DFT results

Formula & Symmetry & Case & Functional & Remark & Result \\
\hline
Na4SiGeO6 & Cm & 1 + 1 superlattice & LDA & - & formation energy -2.36 eV/atom \\
tetragonal VCoCuAl & P4mm, #99 & - & GGA-PBEsol & doubtful & formation energy -0.23 eV/atom \\
InGaTe$_{2}$ & - & free-standing 2D crystal, two monolayers in the same orientation, tellurium above tellurium & vdW-DF-cx & doubtful & ionization potential 5.04 eV \\
InGaAl4P2As4 & Pmm2 & 2 + 2 superlattice & LDA & - & electron effective mass 0.10 m_e \\